Calculated properties

Q: What does DFT (PBEsol) give for Pt6In2B (space group Fm-3m)?
A: The formation energy is -0.41 eV per atom.